First-principles data

r2SCAN run on Mg₃NiIn (space group C2/m) finished: D(E_F) = 0.34 per eV per atom
r2SCAN run on La₄Pd₁₂Si (space group Im3̄m) finished: D(E_F) = 0.26 per eV per atom
r2SCAN run on LaCoSn₃ (space group I4mm) finished: D(E_F) = 0.40 per eV per atom
r2SCAN run on YCoRh₂Ga₄ (space group R3̄m) finished: D(E_F) = 0.40 per eV per atom
r2SCAN run on Nb₃W₂Mo₄ (space group P3̄m1) finished: D(E_F) = 0.45 per eV per atom
r2SCAN run on Ni₆RuGa (space group Fmmm) finished: D(E_F) = 0.88 per eV per atom
r2SCAN run on MgTaMn₄ (space group F4̄3m) finished: D(E_F) = 0.52 per eV per atom
r2SCAN run on Mg₂Rh₃Zn (space group Cmmm) finished: D(E_F) = 0.48 per eV per atom
r2SCAN+rVV10 run on Rb₂Cu₂ZrSe₄ (space group C2/m) finished: D(E_F) = 0.059 per eV per atom
r2SCAN run on ordered Hf₂Sn₀.₅Si₀.₅ (space group P4/mcc) finished: D(E_F) = 0.37 per eV per atom
r2SCAN run on YPd₄As₂ (space group P4₂/mnm) finished: D(E_F) = 0.46 per eV per atom
r2SCAN run on CoPd₆Cu₅ (space group Immm) finished: D(E_F) = 0.52 per eV per atom
r2SCAN run on CaMg₉Ag₂ (space group I4₁/amd) finished: D(E_F) = 0.46 per eV per atom
r2SCAN run on La4Ir2S (space group C2/m) finished: D(E_F) = 0.59 per eV per atom
r2SCAN+rVV10 run on BiSnSe3 (space group P21/m) finished: D(E_F) = 0.32 per eV per atom
r2SCAN run on Ti₂Co₄Al₃ (space group P3̄m1) finished: D(E_F) = 0.46 per eV per atom
r2SCAN run on MgPd₁₂Ga₃ (space group P4/mmm) finished: D(E_F) = 0.85 per eV per atom
r2SCAN run on La2NiCu2 (space group C2/m) finished: D(E_F) = 0.55 per eV per atom
r2SCAN run on W₃GaAl₃Ge₂ (space group C2) finished: D(E_F) = 0.26 per eV per atom
r2SCAN run on Ca₄RhIn (space group C2/c) finished: D(E_F) = 0.41 per eV per atom
r2SCAN run on Mo₂Rh₅Pt₂ (space group C2/m) finished: D(E_F) = 0.85 per eV per atom
r2SCAN run on Ti₂NiPd₆ (space group Fmmm) finished: D(E_F) = 0.30 per eV per atom
r2SCAN run on ZrGa2 (space group Cmmm) finished: D(E_F) = 0.31 per eV per atom
r2SCAN run on Ti₈Zn (space group I4/mmm) finished: D(E_F) = 0.78 per eV per atom
r2SCAN+U+rVV10 run on Cu₂PtF₆ (space group C2/c) finished: D(E_F) = 0.27 per eV per atom
r2SCAN run on Hf₂BC (space group Cmcm) finished: D(E_F) = 0.27 per eV per atom
r2SCAN run on BaSrCa2Ni (space group P4/mmm) finished: D(E_F) = 0.72 per eV per atom
r2SCAN run on Zr5Re24 (space group I-43m) finished: D(E_F) = 0.79 per eV per atom
r2SCAN run on ScMgPd₂ (space group P4/mmm) finished: D(E_F) = 0.43 per eV per atom
r2SCAN+rVV10 run on AgCuSn₂Se₄ (space group Fmm2) finished: D(E_F) = 0.19 per eV per atom
r2SCAN run on Hf₂ZrPt₂ (space group P4/mbm) finished: D(E_F) = 0.88 per eV per atom
r2SCAN run on ordered Mg₂.₅Zn₀.₅Cu₂ (space group P4/mmm) finished: D(E_F) = 0.28 per eV per atom